Computed values

- zinc oxide (ZnO), nitrogen replacing oxygen, charge +2, spin 1/2, about Cs symmetry, nucleus: Zn with 2 O at 1.91 Å, 1 N at 1.93 Å and 2 Zn at 2.75 Å, 1.93 Å from the atom with the most spin: DD-PBE0 on HSE06 geometries (remark: this charge is never the stable one) zinc-67 nuclear quadrupole coupling constant (NQCC) 47.9 MHz, site spin magnetisation (Voronoi-cell integration) 0.003 electrons
- IGZO (InGaZnO$_4$) (P2/m), complex formed by magnesium replacing zinc and the oxygen self-interstitial, Ga and Zn ordered in rows, charge +1, spin 1/2, about Cs symmetry, nucleus: Zn with 4 O at 1.98 to 2.00 Å, 3.08 Å from the atom with the most spin, mean of 2 alike: HSE06 hybrid DFT zinc-67 nuclear quadrupole coupling constant (NQCC) 5.66 MHz, electric field gradient asymmetry parameter 0.84, site spin magnetisation (Voronoi-cell integration) -0.001 electrons
- diamond cubic Si (Fd-3m), Sb on Si's site next to Zn on Si's site, charge 0, spin 1/2, about Cs symmetry, nucleus: Zn with 3 Si at 2.32 to 2.40 Å and 1 Sb at 2.57 Å, part of the defect, 2.39 Å from the atom with the most spin: r²SCAN on HSE06 geometries (remark: probably depends on the cell's size) zinc-67 nuclear quadrupole coupling constant (NQCC) -25.1 MHz, site spin magnetisation (Voronoi-cell integration) 0.101 electrons